an independent-particle absorption spectrum (r²SCAN+D4, shifted to HSE06's gap) predicts that Ti2HfSe2S4 in #8 (gap: HSE06, wavelength: 1350, thickness: 500) has a calculated energy of the absorption threshold above the fundamental gap of 0.22 eV, a variation of the optical absorption onset with polarisation of 0.43 eV, an absorption coefficient at 1350 nm of 1.15 per μm and a theoretical maximum solar cell efficiency for a film 500 nm thick of 17.6 %.
an independent-particle absorption spectrum (r²SCAN, shifted to HSE06's gap) predicts that trigonal lithium hexafluorozirconate (gap: HSE06, wavelength: 410, thickness: 500) has a calculated energy of the absorption threshold above the fundamental gap of 0.09 eV, a variation of the optical absorption onset with polarisation of 0.04 eV, an absorption coefficient at 410 nm of 0.00 per μm, a theoretical maximum solar cell efficiency for a film 500 nm thick of 0.0 % and an Abbe coefficient of 83.6.